{"compound": "HfTaSe4", "space_group": "C2/m, no. 12", "method": "r²SCAN+D4", "theoretical density [g/cc]": 7.81, "formation energy ΔEcp relative to the most competing phases [meV/atom]": 48, "Fermi-level density of states [per eV per atom]": 0.34}